DFT results

Within r2SCAN, MgPt2Zn [I4/mmm] is found to have a Mg–Pt nearest-neighbor distance of 2.70 Å and a Pt–Zn nearest-neighbor distance of 2.70 Å. Sc3Ni4Ge2Si2 [No. 71] was studied in r2SCAN, where its Ni–Si nearest-neighbor distance equals 2.30 Å, its Ni–Ge nearest-neighbor distance equals 2.41 Å and its Sc–Ge nearest-neighbor distance equals 2.76 Å. Within r2SCAN+rVV10, C13H13Br3O3 [No. 2] is found to have a C–H nearest-neighbor distance of 1.08 Å, a C–O nearest-neighbor distance of 1.20 Å, a distance between nearest carbon atoms of 1.34 Å and a C–Br nearest-neighbor distance of 1.94 Å. Ca2Au5Ge2 [No. 123] was studied in r2SCAN, where its distance between nearest germanium atoms equals 2.52 Å, its Au–Ge nearest-neighbor distance equals 2.56 Å, its distance between nearest gold atoms equals 3.03 Å and its Ca–Au nearest-neighbor distance equals 3.03 Å. MgCrSF5 [No. 1] was studied in r2SCAN+U, where its Cr–F nearest-neighbor distance equals 1.83 Å, its Mg–F nearest-neighbor distance equals 1.86 Å and its distance between nearest sulfur atoms equals 1.89 Å. Within r2SCAN, LaCo2Sb2 [No. 139] is found to have a Co–Sb nearest-neighbor distance of 2.49 Å and a La–Sb nearest-neighbor distance of 3.44 Å. Within r2SCAN, Pa5S6 [No. 12] is found to have a Pa–S nearest-neighbor distance of 2.72 Å. Sc5ZrGa6 [No. 65] was studied in r2SCAN, where its Sc–Ga nearest-neighbor distance equals 2.87 Å and its Zr–Ga nearest-neighbor distance equals 2.90 Å. Mg4IrSn [No. 2] was studied in r2SCAN, where its distance between nearest iridium atoms equals 2.48 Å, its Mg–Ir nearest-neighbor distance equals 2.61 Å and its Mg–Sn nearest-neighbor distance equals 2.95 Å. Sc5In2Si [No. 140] was studied in r2SCAN, where its distance between nearest scandium atoms equals 2.74 Å, its distance between nearest silicon atoms equals 2.74 Å, its Sc–Si nearest-neighbor distance equals 2.86 Å and its Sc–In nearest-neighbor distance equals 2.95 Å. Within r2SCAN, YMgCuIn [F-43m] is found to have a Mg–Cu nearest-neighbor distance of 3.01 Å, an Y–Cu nearest-neighbor distance of 3.01 Å and an Y–In nearest-neighbor distance of 3.01 Å. Within r2SCAN, Zr2TiPt9 [P4/mmm] is found to have a distance between nearest platinum atoms of 2.77 Å, a Ti–Pt nearest-neighbor distance of 2.77 Å and a Zr–Pt nearest-neighbor distance of 2.82 Å. Rb2K2PdO4 [No. 12] was studied in r2SCAN, where its Pd–O nearest-neighbor distance equals 1.94 Å, its K–O nearest-neighbor distance equals 2.61 Å and its Rb–O nearest-neighbor distance equals 2.81 Å. Within r2SCAN, Fe2CoPt3 [No. 65] is found to have a Co–Pt nearest-neighbor distance of 2.65 Å and a Fe–Pt nearest-neighbor distance of 2.66 Å. Within r2SCAN, La12ZnSn3 [No. 123] is found to have a distance between nearest lanthanum atoms of 3.51 Å, a La–Zn nearest-neighbor distance of 3.51 Å and a La–Sn nearest-neighbor distance of 3.56 Å. Within r2SCAN, YAg2SbSe4 [No. 10] is found to have an Ag–Se nearest-neighbor distance of 2.87 Å, an Y–Se nearest-neighbor distance of 2.87 Å and a Sb–Se nearest-neighbor distance of 2.88 Å. Within r2SCAN, Pb3CdF8 [No. 221] is found to have a Cd–F nearest-neighbor distance of 2.39 Å and a Pb–F nearest-neighbor distance of 2.54 Å. Within r2SCAN+U, CuMgFeF6 [No. 102] is found to have a Mg–F nearest-neighbor distance of 1.94 Å, a Cu–F nearest-neighbor distance of 1.95 Å and a Fe–F nearest-neighbor distance of 1.98 Å. Fr2EuAgBr6 [No. 225] was studied in r2SCAN+rVV10, where its Ag–Br nearest-neighbor distance equals 2.78 Å, its Eu–Br nearest-neighbor distance equals 2.85 Å and its Fr–Br nearest-neighbor distance equals 3.98 Å. NiPdSn [No. 11] was studied in r2SCAN, where its Ni–Sn nearest-neighbor distance equals 2.55 Å and its Pd–Sn nearest-neighbor distance equals 2.70 Å. CaPd2SbH [No. 63] was studied in r2SCAN, where its Pd–H nearest-neighbor distance equals 1.76 Å, its Pd–Sb nearest-neighbor distance equals 2.65 Å and its Ca–H nearest-neighbor distance equals 2.83 Å. Within r2SCAN, VPd6Te [No. 123] is found to have a distance between nearest palladium atoms of 2.72 Å, a V–Pd nearest-neighbor distance of 2.72 Å and a Pd–Te nearest-neighbor distance of 2.80 Å. Within r2SCAN+U+rVV10, CsCoBr4 [No. 98] is found to have a Co–Br nearest-neighbor distance of 2.32 Å and a Cs–Br nearest-neighbor distance of 3.58 Å. LiCeCuCl6 [No. 2] was studied in r2SCAN, where its Cu–Cl nearest-neighbor distance equals 2.36 Å, its Li–Cl nearest-neighbor distance equals 2.44 Å and its Ce–Cl nearest-neighbor distance equals 2.66 Å. Pt2NbGe [No. 51] was studied in r2SCAN, where its Pt–Ge nearest-neighbor distance equals 2.51 Å and its Nb–Ge nearest-neighbor distance equals 2.73 Å. Within r2SCAN, TiRhZn [No. 164] is found to have a Ti–Rh nearest-neighbor distance of 2.57 Å and a distance between nearest zinc atoms of 2.63 Å. Rb2ZnSeS [P21/m] was studied in r2SCAN+rVV10, where its Zn–S nearest-neighbor distance equals 2.17 Å, its Zn–Se nearest-neighbor distance equals 2.46 Å and its Rb–S nearest-neighbor distance equals 3.19 Å. Within r2SCAN+rVV10, Rb2GeTe3 [No. 12] is found to have a Ge–Te nearest-neighbor distance of 2.53 Å and a Rb–Te nearest-neighbor distance of 3.57 Å. Within r2SCAN, Ce3Nd5N8 [No. 166] is found to have a Ce–N nearest-neighbor distance of 2.52 Å and a Nd–N nearest-neighbor distance of 2.56 Å. NH4InCl4 [I41/a] was studied in r2SCAN+rVV10, where its N–H nearest-neighbor distance equals 1.03 Å, its H–Cl nearest-neighbor distance equals 2.31 Å and its In–Cl nearest-neighbor distance equals 2.39 Å. KMo3Se3 [No. 176] was studied in r2SCAN, where its Mo–Se nearest-neighbor distance equals 2.63 Å and its K–Se nearest-neighbor distance equals 3.49 Å. Within r2SCAN, BaYZn2Ge2 [P63/mmc] is found to have a Zn–Ge nearest-neighbor distance of 2.46 Å, an Y–Zn nearest-neighbor distance of 3.12 Å and a Ba–Ge nearest-neighbor distance of 3.54 Å.